Simulation summary

Q: What does r²SCAN give for Cu2ZnZrS4 (I-42m) (remark: signs depend on the cell's orientation)?
A: The ionic Pockels coefficient r41 is -1.33 pm/V and the ionic Pockels coefficient r63 is -0.47 pm/V.

Task: estimate the HSE06 with spin–orbit coupling result for electrons in the conduction band of orthorhombic Mg2InPN4 (Pmn21).
Answer: thermoelectric power (TEP) at room temperature with doping of 1e+18 per cubic centimetre -343 uV/K, thermoelectric power (TEP) at room temperature with doping of 1e+19 per cubic centimetre -160 uV/K and thermoelectric power (TEP) at room temperature with doping of 1e+20 per cubic centimetre -45 uV/K

Q: What does r²SCAN give for rhombohedral Al2SnO(BO3)2 (R32)?
A: The ε(0) is 10.5.

Task: estimate the r²SCAN result for η-MgZn2 (P63/mmc).
Answer: average linear thermal expansion coefficient at 100 K 14.6 ppm/°C, average linear thermal expansion coefficient at 200 K 19.7 ppm/°C, average linear thermal expansion coefficient at room temperature 21.0 ppm/°C, average linear thermal expansion coefficient at 400 K 22.0 ppm/°C, average linear thermal expansion coefficient at 500 K 22.0 ppm/°C and average linear thermal expansion coefficient at 700 K 22.0 ppm/°C